DFT results

| Formula | Symmetry | System | Method | Remark | Result |
|---|---|---|---|---|---|
| F-terminated amorphous Al2O3 (7.2 F nm⁻²) | - | F atom (in F3Si; bonded to Si; one of 2 alike) of reacted SiF4 (split into F3Si (on Al, F and O) and F (on Al)), adsorbed at an areal density of 0.90/nm² | HSE06 ΔSCF on r²SCAN+rVV10 geometries | its lab check passed, but had no case like this; one small patch, and a learned potential made the glass; the surface is metastable, as it has a lower form; other products may be lower | F 1s binding energy (referenced to the vacuum level of the adsorbate-free surface, calibrated to one measured line) 693.46 eV |
| gaseous ZrCl4(OMe2) | - | name: tetrachloro(dimethyl ether)zirconium | binary-encounter-Bethe (BEB) theory on Hartree-Fock orbitals with an ωB97M-V threshold | not checked against measurements; Hartree-Fock's electronic state may differ from DFT's | total electron-impact ionization cross section at 100 eV 21.8 Å²; total electron-impact ionization cross section at 200 eV 17.3 Å²; total electron-impact ionization cross section at 500 eV 10.2 Å²; total electron-impact ionization cross section at 1000 eV 6.15 Å² |
| initially bare m-HfO2(-111) after substitution of 10.7 O/nm² by 2 F per O removed | - | surface unit cell of 1.31 nm² | r²SCAN+rVV10 | a rebuilt layer, which a real surface needn't reach | highest occupied energy level of the slab with respect to vacuum -8.88 eV; LUMO level of the slab relative to vacuum -4.42 eV |
| amorphous oxide of In and Zn in the atomic ratio 1:3 | - | Zn atom (bonded to 4 O; to 5 O without the defect; 3.48 Å from the defect) at an O vacancy (charge +2; the missing O was bonded to 2 In and 2 Zn; nearest metals In at 1.6 Å, Zn at 2.8 Å, In at 2.8 Å, Zn at 3.2 Å and Zn at 3.2 Å) | DFT-r2SCAN | not checked against measurements; a learned potential made the glass; includes a lasting rearrangement of the glass; without the cell's charged background, about 0.2 eV higher per unit of positive charge; with the core hole its sign may differ | Zn 1s XPS binding energy shift (initial-state approximation) referenced to the mean of all Zn sites in the defect-free film 0.14 eV; initial-state chemical shift of the Zn 1s XPS binding energy from the same atom's defect-free value 0.52 eV |
| Ni2 Si1 | No. 62 | fluorine trapped by the silicon vacancy | PBEsol on rescaled r²SCAN geometries | not checked against measurements | log10 of the vacancy-to-host-atom ratio at which half of the fluorine is trapped at 100 °C -30.8; log10 of the vacancy-to-host-atom ratio at which half of the fluorine is trapped at 400 °C -17.6; log10 of the vacancy-to-host-atom ratio at which half of the fluorine is trapped at 800 °C -11.6 |
| beta-Si3N4 | - | pair made of substitutional oxygen on the nitrogen site and a vacancy on the nitrogen sublattice, energetically preferred configuration in each charge state | DFT-HSE06 | not checked against measurements | defect relaxation volume for q = 0 -0.6 Å3; rate of change of formation energy with (001) in-plane biaxial tensile strain at charge 0 -77 meV/%; rate of change of the formation energy with uniaxial-stress tensile strain along [100], q = 0, lowest value over orientations -179 meV/%; highest slope of formation energy vs. tensile strain among defect orientations, uniaxial stress along [100], charge 0 161 meV/% |
| ordered Hf0.5Zr0.5O2 | No. 7 | pair made of an oxygen self-interstitial and an oxygen self-interstitial, polar orthorhombic phase, Hf and Zr in alternate (001) planes, charge +1, spin 1/2, about C1 symmetry, nucleus: O with 2 Hf at 2.04 to 2.15 Å and 1 Zr at 2.19 Å, 2.44 Å from the atom with the most spin | DFT-HSE06 | this charge is never the stable one | site-projected net spin of p character (PAW sphere) 0.046 electrons |
| reactant complex of the gas-phase abstraction Pt(MeCp)(CH3)3 + H → Pt(MeCp)(CH2)(CH3)2 + H2 | - | total electron spin 1/2 | PW6B95-D3(BJ)//ωB97X-D3(BJ) | not checked against measurements | H(298 K) − ΣH(free reactants, 298 K) -1.1 kJ mol⁻¹ |